ordered Ba0.75Sr0.25ZrO3 [#6] by PBEsol0 (remark: doubtful: it includes the strain energy of another functional's geometry) → energy of mixing from SrZrO3 and BaZrO3 in the Pnma structure 8.308 meV/atom